Calculated properties

r2SCAN predicts that Nb2BeGe2 (P4/mbm) has a calculated density of 7.27 g/cm³, an energy above the lowest-energy combination of other phases of 294 meV atom⁻¹, a cohesive energy per atom of 4.99 eV/atom and a DOS at the Fermi level of 0.41 per eV per atom.